orthorhombic Ni3VP3 [Pbam]
functional: GGA-PBEsol
net magnetic moment μ: 0.0 μ_B/atom